DFT results

one O2 molecule on freestanding N-doped porous graphene (pore of one missing six-atom ring, 6 substitutional N atoms at the rim)
functional: r2SCAN+rVV10
zero-point correction to the energy relative to the free gas (at the transition state for passing through): 0.044 eV